Calculated properties

## Fe$_{4}$Al$_{2}$C in I4$_{1}$/amd
r²SCAN results
magnetic moment per atom: 0.28 Bohr magnetons per atom

## Pu$_{2}$VCl$_{8}$ in C2/m
r2SCAN+U+rVV10 results
magnetic moment per atom: 1.18 Bohr magnetons per atom